DFT results

When the reaction [C2H3O2]* + Hf(NMe2)4 → NMe2* + [C2H3O2]Hf(NMe2)3 (Hf(NMe2)4 = tetrakis(dimethylamido)hafnium) at a full inhibitor layer of acetic acid (bound by AcOH + OH* → C2H3O2* + H2O; 3.4 per nm²) on amorphous SiO₂ with 4.1 OH per 100 Å² of surface (surface cell area 1.45 nm², p = 10 Pa) is calculated with transition-state theory on r2SCAN+rVV10 (remark: not checked against measurements; one patch of a glass that a learned potential made; the slab has a lower form; with estimated vibrations), the Arrhenius-form activation energy for release of the gaseous product from the surface at 250 °C is 0.90 eV, the lg(A/s⁻¹), desorption of the gaseous product, T = 250 °C is 21.1 and the decadic logarithm of the rate constant for release of the gaseous product from the surface in s⁻¹ at 250 °C is 12.4.

When a single H substituting for one O in amorphous Ga–Zn oxide of composition Ga:Zn = 5:1 (charge -1, H coordinated to Ga at 1.58 Å, nearest-neighbour O of H at 2.60 Å) is calculated with DFT-r2SCAN (remark: a learned potential made the glass; this method's wavenumbers just missed their lab check), the harmonic ν_max of H is 1882 cm^-1 and the Bader charge of the hydrogen atom is -0.44 e.

We ran vdW-DF2 on adsorbed Br₂ on clean CoSi₂(111) with a Si–Co–Si triple layer as the outermost layer (coverage 0.91 per nm², reacted: split into 2 × Br (on Co and Si), 1 Br-Br bond opened) and found that its min. d(Br–Si), adsorbate Br to surface Si is 2.44 Å.

We ran r2SCAN on HSE06 geometries on Rh on Si's site in diamond cubic Si (Fd-3m) (charge 0, spin 1/2, about C3v symmetry, nucleus: Si with 4 Si at 2.35 to 2.36 Å, 7.79 Å from the atom with the most spin, mean of 3 alike) (remark: sensitive to the k-mesh; the isotropic part lacks core polarization) and found that its ²⁹Si a_iso is -14.5 MHz and its A_dip(²⁹Si) (A∥ = A_iso + 2A_dip) is -1.87 MHz.

When Pt substituting for Ga (PtGa) in ZnInGaO₄ (R3m) is calculated with DFT-HSE06, the distance between Pt and its nearest neighbor O in the +2 charge state is 1.88 Å, the distance of the Pt atom from the lattice site, charge +2 is 0.10 Å, the distance between Pt and its nearest neighbor O in the +1 charge state is 1.97 Å, the distance of the Pt atom from the lattice site, charge +1 is 0.01 Å, the distance between Pt and its nearest neighbor O in the 0 charge state is 1.99 Å and the distance of the Pt atom from the lattice site, charge 0 is 0.23 Å.

We ran DFT-r2SCAN on the F_O defect in a-In-Zn-O (In/Zn = 5/1) (charge state +1, fluoride ion, bond lengths F–Zn 2.06 Å, F–In 2.23 and 2.39 Å) (remark: a learned potential made the glass) and found that its largest harmonic vibrational wavenumber with only the defect atoms free to move is 314 cm^-1 and its AIM charge q(F) of that atom is -0.80 e.

When the reaction Al(CH3)3* + MoF6* → Al(CH3)3F* + MoF5* on Mo(321) is calculated with harmonic transition-state theory on RPBE//rev-vdW-DF2 (remark: a bond is so stretched that an adsorbate may be little more than its pieces; only an estimate, as no saddle converged; a reactant or product has no intact minimum), the 300 °C reverse rate constant per site at unit coverages, log10(k/s⁻¹) is -5.6.

We ran rev-vdW-DF2 on solid C8H12GeO8 (SMILES CC(=O)[O][Ge]([O]C(C)=O)([O]C(C)=O)[O]C(C)=O) (molecular crystal, space group P-421c, 2 formula units per primitive cell, hypothetical packing copied from the Si analogue) (remark: this method missed its lab check on differences between like compounds; probably too high, as the crystal has no thermal expansion or disorder) and found that its S_gas − S_solid at 298 K and 1 bar is 212 J/(mol K).

We ran r2SCAN+rVV10 on the etch step *AlCl + *Cl → AlCl2(g) (the Al is an adatom, and takes Cl from the terrace) on NiAl(110) with 1.1 Cl per nm² on its terrace (surface area of 0.92 nm² per cell) and found that its Bader charge of the reacting Cl atom at the transition state is -0.78 e.

When a Pca2_1 HfO₂ (111) slab in vacuum (5 cation layers) (c-axis polarization, 45 Å² cell, 4 H₂O added to each surface, 1 H⁺ relocated from the positively poled to the negatively poled surface) is calculated with r2SCAN on r2SCAN+rVV10 geometries (remark: not checked against measurements), the surface energy (mean of both faces, relative to the crystal and free H2O at 0 K) is -0.33 J m-2, the total energy referenced to the bulk monoclinic (P21/c) crystal and isolated H₂O molecules at T = 0 K is -31.2 meV per cation, the energy of the parent bulk crystal relative to the bulk monoclinic (P21/c) phase is 61.7 meV per cation and the E_ads(H₂O) per cell vs. the bare slab (negative = favourable) is -10.278 eV.

When a two-atom system of uncharged Fe and Sr in free space (lowest electronic state located, positive if the negative end points away from Sr) is calculated with scalar-relativistic r2SCAN, the permanent dipole moment (PDM) at R = 1.2 Å is -0.17 D, the permanent dipole moment (PDM) at R = 1.3 Å is 0.22 D, the permanent dipole moment (PDM) at R = 1.4 Å is 0.73 D, the permanent dipole moment (PDM) at R = 1.5 Å is 4.57 D, the permanent dipole moment (PDM) at R = 1.6 Å is 4.69 D and the permanent dipole moment (PDM) at R = 1.8 Å is 5.03 D.

When the third transition state in the aqueous cleavage of the Si-O bond of Si(OH)2(O⁻)-OSiH3 (a cluster model of SiO2 in an alkali) by HF with H3O⁺ (3 further explicit waters, etchant at 1 mol/L, its parts already together, associative path; at this point: Si-O breaks) is calculated with ωB97M-V/SMD//B3LYP-D4, the Wiberg bond index (WBI) for the Si-O bond to the departing group is 0.23, the partial charge on the central Si from IAO population analysis is 1.94 e and the IAO-derived partial atomic charge on the O being displaced is -0.86 e.

We ran DFT-HSE06 on W on Hf's site in HfZrO4 (Pc) (an ordered alloy, in its lowest form at each charge) (remark: it may have changed its form; not checked against measurements) and found that its change in defect formation energy at +2% biaxial strain in the (001) plane for charge state +2, with the Fermi level at the VBM is -97 meV.

We ran scalar-relativistic r2SCAN on a two-atom system of uncharged Pd and W in free space (lowest-lying electronic state obtained) and found that its gap from the lowest to the next electron configuration found with the atoms 0.45 Å apart is 0.29 eV, its gap from the lowest to the next electron configuration found with the atoms 0.5 Å apart is 0.57 eV, its gap from the lowest to the next electron configuration found with the atoms 0.6 Å apart is 0.83 eV, its gap from the lowest to the next electron configuration found with the atoms 0.7 Å apart is 0.35 eV, its gap from the lowest to the next electron configuration found with the atoms 0.8 Å apart is 0.28 eV and its gap from the lowest to the next electron configuration found with the atoms 0.9 Å apart is 0.59 eV.

We ran DFT-r2SCAN on lanthanum and scandium co-doped monoclinic HfO₂ (P21/c) on 6.25% and 6.25% of cation sites respectively, with 3.12% of O sites vacant for charge compensation (no applied stress, one SQS realization with cell contents Hf₂₈La₂Sc₂O₆₂) (remark: not checked against measurements) and found that its tr(ε_∞)/3 is 4.49.

We ran LDA on r2SCAN+rVV10 geometries on a short-circuited IrAl(110)/Hf₀.₅Zr₀.₅O₂(001)/IrAl(110) capacitor with a ferroelectric Pca2_1 film (8 cation planes thick, ordered alloy, CsCl-type IrAl strained to fit the film, abrupt single-domain model, polarization counted from cubic fluorite, polarized from bottom to top, with one O vacancy in the outermost layer at the bottom interface, one per 79 Å², neutral cell) (remark: not checked against measurements) and found that its uncorrected E_vac relative to O₂ at 0 K is 3.58 eV.